DFT results

| crystal | case | method | remark | shortest Zn–O bond [angstrom] | Zn-O bond length (max) [angstrom] | Zn(surface)-N(adsorbate) bond distance [angstrom] |
|---|---|---|---|---|---|---|
| clean wz-ZnO(10-10) surface | surface Zn atom (bonded to 3 O, and to N of the adsorbate; 0.1 Å above the adsorbate-free surface's top heavy atom) beside the adsorbed product of the step SiMe3(NMe2) → SiMe3* + NMe2*, θ = 0.75 nm⁻² | r²SCAN+rVV10 | the product may have lower forms | 1.94 | 2.01 | 2.05 |
| pristine surface of amorphous InGaZnO4 | surface Zn atom (bonded to 3 O, and to N of the adsorbate; 1.1 Å below the adsorbate-free surface's top heavy atom) beside reacted ZrCp(NMe2)3 (split into C9H17N2Zr (on O and Zn) and C2H6N (on Ga)), θ = 0.86 nm⁻² | r²SCAN+rVV10 | one small patch, and a learned potential made the glass; other products may be lower | 1.88 | 2.14 | 2.13 |